Simulation summary

| Crystal | Space group | Method | Mean electron mass [m_e] |
|---|---|---|---|
| monoclinic Cu2RbK3Sb2 | Pm | DFT (r2SCAN) | 0.41 |